- bare anatase TiO2(101), surface Ti atom (bonded to 5 O, and to O of the adsorbate; 0.6 Å below the adsorbate-free surface's top heavy atom) beside intact adsorbed AlMe2(OiPr), coverage 0.86 per nm²: r2SCAN ΔSCF on r2SCAN+rVV10 geometries (remark: its lab check passed, but had no case like this; less sure, as electrons probably drifted into a level that the hole pulls down; less sure for a transition metal in a compound) core-level Ti 2p3/2 binding-energy shift (relative to the substrate's own line) -0.05 eV, final-state (screening) part of the Ti 2p3/2 shift (relative to the substrate's own line) 0.01 eV